compound  case  functional  e²qQ/h for ⁶⁹Ga [MHz]  Voronoi spin population of the atom [electrons]
GaN  (Li$_{\mathrm{Ga}}$–In$_{\mathrm{Ga}}$) defect complex, charge 0, spin 1, about C1 symmetry, nucleus: Ga with 4 N at 1.93 to 1.95 Å, 3.32 Å from the atom with the most spin  DD-PBE0 on HSE06 geometries  12.5  -0.004